First-principles data

Formula & Symmetry & System & Method & Remark & E$_{surf}$ [J/m²] & lab value \\
\hline
(110) ordered Mg$_{0.5}$Cd$_{0.5}$Ag surface & Fm$\bar{3}$m, no. 225 & 4.7-Å-thick slab & MACE-MPA-0 (machine-learned potential) & - & 0.68 & - \\
(110) ZrTi$_{2}$N$_{2}$O surface & I4mm, no. 107 & 10.9-Å-thick slab & PET-OMAD-S (machine-learned potential) & - & 1.03 & - \\
Ga & Cmce & (010) surface, 7.6 Å film & r²SCAN+D3(BJ) & doubtful: it includes the strain energy of another functional's geometry & 1.16 & Ga (Cmce): mean surface energy = 0.77 J/m² (293 K) \\
HfSiO$_{4}$ (hafnium orthosilicate) & F$\bar{4}$3m, no. 216 & (110) surface plane, 11.7-Å-thick slab & MACE-MPA-0+D3(BJ) (machine-learned potential) & - & 1.50 & - \\
(110) L10 TiGa surface & - & 9.8-Å-thick slab & PW91 & doubtful: it includes the strain energy of another functional's geometry & 1.35 & - \\
(100) SrCa$_{5}$ surface & C2/m, no. 12 & 9.7-Å-thick slab & DFT (PBEsol) & doubtful: it includes the strain energy of another functional's geometry & 0.58 & - \\
(101) CuAl2-type Ta$_{2}$Ni surface & - & 9.6-Å-thick slab & DFT (PBE) & - & 2.71 & - \\
(110) Li$_{3}$Cd surface & Fm$\bar{3}$m, no. 225 & 4.7-Å-thick slab & PET-OMAD-S (machine-learned potential) & - & 0.55 & - \\
(110) CoTi surface & Pm$\bar{3}$m, no. 221 & 4.2-Å-thick slab & DFT (PBEsol) & doubtful & 1.97 & - \\
wurtzite MgTe & P63mc & (10-10) surface, 4.0 Å film & r²SCAN+D4 & - & 0.35 & - \\
(10$\bar{1}$0) In$_{6}$PN$_{5}$ surface & P31m, no. 157 & 16.4-Å-thick slab & DFT (PBEsol) & - & 1.30 & - \\
(100) Zr$_{3}$Si$_{2}$ surface & P4/mbm, no. 127 & 10.7-Å-thick slab & r2SCAN meta-GGA & doubtful: it includes the strain energy of another functional's geometry & 2.34 & - \\
(11$\bar{2}$0) InB$_{3}$P$_{2}$Sb$_{2}$ surface & R3m, no. 160 & 9.3-Å-thick slab & PET-OMat-S (machine-learned potential) & - & 0.58 & - \\
(11$\bar{2}$0) CdHgSSe surface & R3m, no. 160 & 4.3-Å-thick slab & DFT-LDA & doubtful: it includes the strain energy of another functional's geometry & 0.38 & - \\
AsP & R3m & (11-20) surface, 16.3 Å film & PBE+D3(BJ) & doubtful: it includes the strain energy of another functional's geometry & 1.00 & - \\
(10$\bar{1}$0) 2H-aluminum nitride surface & - & 5.4-Å-thick slab & SCAN & doubtful: it includes the strain energy of another functional's geometry & 2.26 & - \\
(110) RuNiGe$_{2}$ surface & P4/mmm, no. 123 & 8.5-Å-thick slab & DFT (PBEsol) & - & 0.97 & - \\
CrFeAs & P4/nmm & (100) surface, 3.6 Å film & DFT (PBEsol) & - & 1.81 & - \\
(110) Fe$_{2}$PtNi surface & Pmmm, no. 47 & 4.3-Å-thick slab & EAM (force field) & - & 2.13 & - \\
(001) orthorhombic diiron nitride surface & - & 4.7-Å-thick slab & DFT (PBE) & - & 1.37 & - \\
vanadium dioxide(R) & - & (100) surface plane, 9.1-Å-thick slab & DFT (PBEsol) & - & 0.72 & - \\
(001) Sn$_{4}$Ge$_{3}$ surface & C2/m, no. 12 & 12.3-Å-thick slab & DFT (PBEsol) & doubtful: it includes the strain energy of another functional's geometry & 0.45 & - \\
Ru3Ni & Cmc21 & (110) surface, 9.0 Å film & MACE-MPA-0 (machine-learned potential) & - & 2.94 & - \\
(11$\bar{2}$0) MnCoGe surface & P6$_{3}$/mmc, no. 194 & 8.0-Å-thick slab & DFT (PBEsol) & - & 1.95 & - \\